## PoSe [P4/mmm]
r2SCAN+SOC results
remark: doubtful: it includes the strain energy of another functional's geometry
ΔE_mix vs. Pm-3m Po and Pm-3m Se: -78.89 meV atom⁻¹

## ScSiTe3 [P-31m]
PET-OMat-S+D3(BJ) (machine-learned potential) results
V/N: 28.8 Å³/atom

## Na2NiGaF7 [Imma], Pb substituting for Na (site 1 of 2), 1 in 8
r²SCAN results
remark: not the ground state
energy of substitution: 4.09 eV

## Ni3La2Si2, (001) slab, ~12 Å thick, indexed on the ordered crystal's axes, outermost Ni replaced by Cu
optB88-vdW results
vacuum work function: 3.91 eV

## (110)-oriented CoNbTa surface [Fmmm], film 8.5 angstroms in thickness
GGA-PBEsol results
mean density of states in a window of roughly ±0.2 eV centred on EF: 1.097 states/eV per atom

## Ba2MgAl3Ge4 [C222], Ga substituting for Al (5-fold site), 1 in 9
PET-OMAD-S (machine-learned potential) results
energy of substitution: 0.00 eV

## (10-10)-oriented Ga3MnY2 surface [P6_3/mmc], film 9.5 angstroms in thickness
r2SCAN+rVV10 results
mean density of states in a window of roughly ±0.2 eV centred on EF: 0.412 states/eV per atom
electron spin polarization in an energy window around EF: 4.70 %
maximum local spin moment: 3.887 Bohr magnetons

## Ti2Zr2HfN5 [Immm], neutral Zr-site vacancy (V_Zr), 50-atom simulation cell, with respect to the elemental phases
GGA-PBEsol results
formation energy E_f: 3.34 eV

## (110)-oriented Pd2Pt3Ba8 surface [C2/m], film 22.9 angstroms in thickness
HSE results
remark: doubtful: it includes the strain energy of another functional's geometry
surface energy: 0.40 J/m2

## MnAgBr3 [C2/m], substitutional Hg on the Ag site (Hg_Ag), 25% Hg substitution
HSE results
calculated largest spacing between adjacent energy levels near the Fermi level: 1.255 eV
calculated HOMO-LUMO energy gap ΔEHL: 0.783 eV
M_tot per cell: 19 Bohr magnetons
maximum local spin moment: 4.557 Bohr magnetons

## CaIn2PbBr6 [R3], neutral Br vacancy (site 1 of 2), 30-atom cell
rVV10 results
M_tot per cell: 1 Bohr magnetons
maximum local spin moment: 0.323 Bohr magnetons

## CuRbH2 [Fd-3m]
r²SCAN results
electron effective mass m*: 0.24 m0